First-principles data

When the (010) surface of Y6Rh5Pd (space group Cmmm) (21.5 Å film) is calculated with HSE06, the work function is 3.5 eV.
When the (100) surface of MnFeSn4 (space group I422) (12.9 Å film) is calculated with r2SCAN (remark: doubtful), the work function is 4.3 eV.
When the (001) surface of Sc3Te4 (space group C2/m) (18.8 Å film) is calculated with PBEsol, the work function is 4.7 eV.
When the (0001) face of hexagonal In1 Pt3 (space group P6<sub>3</sub>/mmc) (film thickness 6.9 Å) is calculated with r2SCAN, the work function is 5.1 eV.
We ran WC on the (001) face of orthorhombic Mo2 Ta1 Ti1 (space group Cmcm) (film thickness 6.7 Å) and found that its work function is 4.4 eV.
We ran r2SCAN on the (11-20) face of trigonal Au1 In2 Ni1 (space group P-3m1) (film thickness 8.3 Å) and found that its work function is 4.3 eV.
We ran r2SCAN+rVV10+SOC on the (001) surface of AuCu2 (space group I41/amd) (5.7 Å film) (remark: doubtful) and found that its work function is 4.9 eV.
We ran PBEsol+D3(BJ) on the (110) surface of In5S7 (space group C2/m) (10.8 Å film) and found that its work function is 5.3 eV.
We ran rev-vdW-DF2 on a nanosheet of monoclinic Mo1 S4 V1 (space group C2/m) (2-layer-thick film) and found that its work function is 6.2 eV.
When the (001) face of monoclinic C3 Nb2 V2 (space group C2/m) (film thickness 14.9 Å) is calculated with HSE06, the work function is 3.6 eV.
We ran r2SCAN on the (110) face of tetragonal Cu1 Te4 Y5 (space group I4/m) (film thickness 6.7 Å) and found that its work function is 3.4 eV.
We ran PBEsol on the (100) surface of BeZnSn2As4 (space group I-42m) (14.4 Å film) and found that its work function is 4.4 eV.
We ran PBEsol on a film, in (100) orientation, of B2 Co1 Mo2 (approximately 11 Å thick, with Ni on the outermost Co sites) and found that its work function is 4.5 eV.
We ran OFR2 on the (110) face of tetragonal Al2 Ca1 Zn2 (space group P4/nmm) (film thickness 4.1 Å) and found that its work function is 3.6 eV.
We ran PBEsol on the (010) face of orthorhombic Ca3 Ga2 Ge2 (space group Immm) (film thickness 11.1 Å) and found that its work function is 3.6 eV.
We ran r2SCAN on the (010) face of orthorhombic ruthenium monoboride (space group Immm) (film thickness 12.3 Å) and found that its work function is 5.5 eV.